[r2SCAN+U+rVV10] CrCuO₄ in P1̄, (001)-oriented surface: surface formation energy = 0.33 J/m2
[r2SCAN meta-GGA] AuNi₃N in Cmcm, (130)-oriented surface, without spin polarization: surface formation energy = 1.25 J/m2
[r2SCAN meta-GGA] CuPt₄Ba in P6̄m2, (213̄2)-oriented surface: surface formation energy = 1.48 J/m2
[r2SCAN+rVV10] HfScCs₂O₃N in P2₁/m, (001)-oriented surface: surface formation energy = 0.23 J/m2
[r2SCAN+U] TaTiTlO₆ in P2₁/c, (113̄)-oriented surface: surface formation energy = 1.02 J/m2
[r2SCAN meta-GGA] Ta2Nb3C4 in C2/m, (31-2) surface: surface formation energy = 1.92 J/m2
[r2SCAN meta-GGA] Ta6MoN7 in P31, (11-20) surface: surface formation energy = 2.85 J/m2
[r2SCAN meta-GGA] Ta2FeOsAl2 in P21/m, (001) surface: surface formation energy = 2.76 J/m2
[r2SCAN+rVV10] MgAg₂GeTe₄ in I4̄2m, (116)-oriented surface (remark: perhaps lowered by a distortion): surface formation energy = 0.46 J/m2
[r2SCAN meta-GGA] Cd₃V₆C₄ in P3̄1m, (0001)-oriented surface: surface formation energy = 0.54 J/m2
[r2SCAN meta-GGA] cubic Laves phase Al₂Sc, (311)-oriented surface: surface formation energy = 1.48 J/m2
[r2SCAN meta-GGA] MgCuAl2 in Cmcm, (112) surface: surface formation energy = 1.14 J/m2